Computed values

compound, space group, case, method, result
C13H10N4O5, C2, +1.5% biaxial strain in the (010) plane, r2SCAN+D3(BJ)-ATM, CBM effective mass 3.76 mₑ
Cu5PS4Cl2, Amm2, -, HSE06 hybrid DFT, computed band gap 2.55 eV